formula, system, theory, remark, mean energy of the second-lowest Sb p level in the conduction band (above the valence band edge) [eV], bottom of the second-lowest Sb p level in the conduction band (above the valence band edge) [eV], top of the second-lowest Sb p level in the conduction band (above the valence band edge) [eV], filling of the second-lowest Sb p level in the conduction band [%], share on Sb of the second-lowest Sb p level in the conduction band [%]
"ZnO:Sb (P63mc, [Sb] = 1.2×10²¹ cm⁻³, 2.78% of Zn sites)", "periodic impurity array (q = 0), undoped r2SCAN latt. params., site sym. 3m, w/o SOC", HSE06 on r2SCAN geometries, "not checked against measurements; another form is close in energy, and other methods may prefer it", 5.55, 5.51, 5.56, 0.0, 28